compound	space group	method	remark	lowest plasmon resonance energy (max-conductivity or avg. polarization) [eV]
BaBiPo₃	#129	r2SCAN, for the best-conducting or the mean polarisation	above a zero of ε1 at 3.69 eV that is too damped to count	12.45